DFT results

* gaseous CHF=CH, name: 2-fluorovinyl radical: ωB97X-D3(BJ) least positive Hirshfeld charge on one CH group 0.01 e, most positive Hirshfeld charge on one CH group 0.08 e, Hirshfeld charge on the F atom -0.09 e, lowest Hirshfeld spin population on one CH group 0.07, highest Hirshfeld spin population on one CH group 0.88, Hirshfeld spin population on the F atom 0.05